DFT results

## Al2 Cu1 [I4/mmm], pressure: 12 GPa
DFT (PBEsol) results
lattice constant a: 2.680 angstrom
unit cell dimension c: 10.86 angstrom
density: 5.001 g cm⁻³
average nearest-neighbor distance ⟨d$_{NN}$⟩: 2.540 angstrom
shortest Al–neighbor distance in the first coordination shell: 2.540 angstrom
first-shell Al bond distance (max.): 2.791 angstrom
experimental value: Al2 Cu1 (θ' (tetragonal), I4/mmm) at ambient pressure: a = 4.04 Å; Al2 Cu1 (θ, I4/mcm) at ambient pressure: density 4.36 g/cm³

## Hf1 O8 Sn3 [Pmm2], constrained to the HfZr$_{3}$O$_{8}$ lattice
vdW-DF-cx results
remark: doubtful
hole effective mass (harmonic mean over directions): 1.957 m₀

## TiSiO$_{4}$ (titanium orthosilicate) [Cmmm], +0.5% (001) biaxial strain
rigid-ion Morse (force field) results
volume per atom: 9.4 Å³/atom

## Cd1 Cs2 O3 Zn1 [Pc]
SevenNet-l3i5+D3(BJ) (machine-learned potential) results
wavenumber of the lowest-lying optical phonon at the Brillouin zone centre (negative if imaginary): 45.62 cm-1

## ordered Ba$_{0.5}$Sr$_{0.5}$F$_{2}$ [Fd$\bar{3}$m]
DFT (PBE) results
volume per atom: 18.6 Å³/atom

## MoReS4 [R3m], at 4.5 GPa
PBE+D3(BJ) results
calculated bandgap energy: 0.00 eV

## C1 Mo1 N1 Nb1 [Pm], constrained to the TaNbCN lattice
DFT (r2SCAN) results
average nearest-neighbor distance ⟨d$_{NN}$⟩: 2.001 angstrom
mean Mo-site bond distance (CN = 4): 2.064 angstrom

## ordered Al$_{0.75}$In$_{0.25}$P [Amm2], uniaxial strain ε = +1.5% along [100]
AM05 results
calculated bandgap energy: 1.48 eV

## Ge1 Si1 Ta1 Ti1 [Pmm2], +2% [010] uniaxial strain, lateral dimensions fixed
DFT (PBEsol) results
density of states within about 0.2 eV of the Fermi energy: 0.513 states/eV per atom
E$_{strain}$: 4.524 meV atom⁻¹
uniaxial stress (+ tensile, − compressive): 4.848 GPa

## ordered Cd$_{0.5}$Zn$_{0.5}$Se [P3m1]
PET-OMat-S (machine-learned potential) results
volume per atom: 26.7 Å³/atom

## Al1 Cu3 Pt1 [R3m]
PET-OMat-S (machine-learned potential) results
wavenumber of the lowest-lying optical phonon at the Brillouin zone centre (negative if imaginary): 59.81 cm-1

## InGaN2 [P3m1], +1% uniaxial strain along [0001]
GLLB-SC results
hole effective mass (harmonic mean over directions): 0.191 m₀